We ran a thermal average over PBEsol's bands (fitted to HSE06's, with spin-orbit coupling) on BaCaBr4 (P2/c) and found that its conductivity effective mass of holes from the HSE06 band structure is 2.564 m0.